Formula	Theory	Result
H hopping along Si⁰-Ge(for Si²⁺)-CH2(for O) at a Si(110)/SiO2 interface, model H (entry 20: Si-Si 2.40 Å, Si-O-Si 129°) at +3.0% strain	r2SCAN (CP2K, on a learned potential's structure)	E_final − E_initial for the jump -0.0189 eV; migration barrier 1.77 eV
formation of ClH2Si–SiCl2–Cl by insertion of SiCl2 into ClH2Si–Cl	CCSD(T) at the basis limit	binding energy (BE) of the intermediate complex 12.39 kJ/mol; insertion activation energy ΔE‡ 43.47 kJ/mol; overall reaction energy -136.18 kJ/mol
Se for Si in plane 2 (site 1, with 4 Si as neighbours) at a contact of amorphous Ti0.50Si0.50 on Si, sample 21	r2SCAN (our DFT code, unrelaxed)	energy of segregation from the bulk -1.13 eV; change in electron Schottky barrier height -0.721 eV
atomic oxygen on the Rh monolayer supported on Ir(111) at a strain of +2%	BEEF-vdW (VASP)	E_ads(O) at 1/4 ML -1.70 eV; work-function change Δφ at 1/4 monolayer 0.64 eV
oxygen on a monolayer of Al on Cu on Pt(111) at -3% strain	r2SCAN (our DFT code, free layers: 2, k points: 12, layers: 4, spin orbit: False)	E_ads(O) at 1/4 ML -4.28 eV; E_ads(O) from 1/4 to 1/2 ML -4.51 eV
S for Ge in plane 5 (site 1, with 4 Ge as neighbours) at a contact of amorphous Ti0.50Ge0.50 on Ge, sample 1	r2SCAN (VASP, relaxed)	energy of segregation from the bulk -0.0893 eV; change in electron Schottky barrier height -0.766 eV; V_doped − V_undoped 5.05 Å^3
(10-12) grain boundary in Ru with interstitial O at site 1 and substitutional O at the loose site	LDA (CP2K, on a learned potential's structure)	RA product 0.7106 fΩ m²
a Σ3(111) grain boundary in Mo	r2SCAN (our DFT code, relaxing)	γGB 2.05 J m⁻²; excess volume per unit grain boundary area 0.256 Å; RA product 0.7473 fΩ m²
formation of H3Si–AlH–OH from AlH and H3Si–OH by insertion	CCSD(T) (PySCF, jul-cc-pV(D+d)Z)	binding energy (BE) of the intermediate complex 33.31 kJ/mol; insertion activation energy ΔE‡ 16.25 kJ/mol; overall reaction energy -162.88 kJ/mol
Sb for Ge in plane 1 (site 4, with 2 Ti, 2 Ge and 1 Si as neighbours) at a contact of amorphous Ti0.50(Si,Ge)0.50 on Si0.5Ge0.5, sample 19	r2SCAN (VASP, relaxed, spin orbit: False)	energy of segregation from the bulk -1.11 eV; change in electron Schottky barrier height -0.185 eV; V_doped − V_undoped 6.97 Å^3
Σ5(210) boundary of Cu co-doped with C in interstitial site 1 and O in place of Cu at the spacious site, with the compressed atomic site left vacant	PET-MAD (a learned potential)	segregation energy per point defect -1.02 eV; γGB -1.14 J m⁻²; excess volume per unit grain boundary area 2.16 Å
Σ17(530) grain boundary in Cu with substitutional S at the tight site	DFT (r2SCAN)	segregation energy per point defect -1.10 eV; γGB 0.469 J m⁻²; excess volume per unit grain boundary area 0.641 Å; RA product 0.4982 fΩ m²